Simulation summary

| crystal | symmetry | case | functional | remark | result | experiment |
|---|---|---|---|---|---|---|
| NiWO4 | P2/c | Pb substituting for Ni, 1 in 4 | HLE17 | not the ground state | net spin moment of the cell 6 μB; largest spin moment on one atom 1.641 μB | - |
| ordered SrPd₂In₀.₅Ga₀.₅ | C2/c | - | LDA | doubtful: it includes the strain energy of another functional's geometry | energy of mixing from SrPd2In and SrPd2Ga in the Pmmn structure 1.311 meV/atom | - |
| Pd₄Ag₅ intermetallic | I4/mmm | (001) surface, t_film = 6.0 Å | PBEsol | - | work function 4.83 eV | - |
| indium tantalate(100) | Cmmm | t_film = 13.5 Å | HSE06 | - | ionization potential 8.04 eV | - |
| B4CO4 | I-4 | (110) surface, 12.1 Å film | r2SCAN | - | ionization potential 7.22 eV | - |
| HfSnS₄ (hafnium tin sulfide) | C2/c | ultrathin sheet, 2L | WC | - | mean electron mass 0.45 electron masses | - |
| YNb2B6 | P6/mmm | (10-10) surface, 14.1 Å film | PET-OMat-S (machine-learned potential) | - | surface energy 3.51 J/m² | - |
| selenium(111) | Pm3̄m | t_film = 16.1 Å | r2SCAN | - | work function 5.22 eV | Se (phase not stated): work function = 5.9 eV (clean surface in vacuum) |
| BaSr₃SnS₅ (barium strontium tin sulfide) | Cm | - | PBEsol | - | energy of formation -1.82 eV per atom | - |
| MnCoSn4 | C2/m | - | r2SCAN | doubtful | density of states within about 0.4 eV of the Fermi level 0.380 states/eV per atom; spin polarisation near the Fermi level 15.84 %; largest spin moment on one atom 3.970 μB | - |
| CoMoAs₂ (cobalt molybdenum arsenide) | P6₃/mmc | (101̄0) surface, t_film = 5.9 Å | r2SCAN+rVV10 | - | work function 4.79 eV | - |
| wolframite-type magnesium tungstate | - | substitutional arsenic on the tungsten site, 1/8 substitution | HSE06 | doubtful: two programs disagree under PBEsol | substitution energy 6.36 eV | - |
| ordered K₂SiAs₀.₅P₁.₅ | Cm | - | PBEsol | - | longitudinal speed of sound in a polycrystal 4.282 km/s; transverse speed of sound in a polycrystal 2.338 km/s; elastic Debye temperature 258.4 K | - |
| scandium tantalate | P2₁ | - | PBEsol | - | volume 10.8 Å³ per atom | - |
| RbLiSe (rubidium lithium selenide) | P4/nmm | neutral lithium vacancy, 24-atom simulation cell | PBEsol | - | mean outward shift of the defect site's first shell of neighbours 0.104 Å; largest shift of a host atom 0.175 Å | - |
| silver tetraiodomercurate | I4̄ | neutral iodine vacancy, 35-site supercell, all Δμ = 0 relative to the elemental phases | PBEsol | - | defect formation energy 2.09 eV | - |
| Sc₃Pd₂Ni intermetallic | P4/mmm | - | r2SCAN+rVV10 | - | density of states within about 0.4 eV of the Fermi level 0.634 states/eV per atom | - |
| Na₂LaO₆I | R3̄ | substitutional nitrogen on the oxygen site, 1/18 substitution | HSE06 | - | substitution energy 5.02 eV | - |
| In2Al6As3Sb5 | R3m | neutral Al vacancy (site 4 of 6), 48-atom cell, from the pure elements | SOGGA | doubtful: it includes the strain energy of another functional's geometry | defect formation energy 3.24 eV | - |
| ordered Cs₀.₅Rb₀.₅S | Imm2 | neutral cesium vacancy, 32-site supercell, all Δμ = 0 relative to the elemental phases | r2SCAN+rVV10 | - | defect formation energy 3.25 eV | - |
| YAgS₂ (yttrium silver sulfide) | C2 | (100) surface, t_film = 13.3 Å | r2SCAN | - | mean distance to the nearest neighbour 2.562 Å; distance between the film's outermost nuclei 12.85 Å; shortest distance between two atoms 2.420 Å | - |
| TaWMo4 | Cmmm | (100) surface, 4.5 Å film | MS-PBEl | doubtful: it includes the strain energy of another functional's geometry | surface energy 3.00 J/m² | - |
| ordered Sn₀.₅Si₂.₅N₄ | F4̄3m | - | SOGGA | - | hole mass (harmonic mean over directions) 0.861 m_e; highest zone-centre vibration of the computed cell 1027 cm⁻¹; energy of mixing from Si3N4 and Sn3N4 in the Fd-3m structure 71.59 meV/atom | - |
| Heusler ScPd₂In(110) | - | t_film = 6.9 Å | vdW-DF3-opt1 | - | density of states within about 0.2 eV of the Fermi level 0.645 states/eV per atom | - |